r2SCAN+rVV10 gives an isolated magnesium adatom on Ru(0001) at full hydrogen coverage of the fcc hollows a distance to the nearest H atom (at its lowest site) of 2.01 Å, a height above the clean surface's outermost atom (at its lowest site) of 1.17 Å, a Bader charge (at its lowest site) of 1.35 e and a magnitude of its Hirshfeld spin moment (at its lowest site) of 0.19 μB.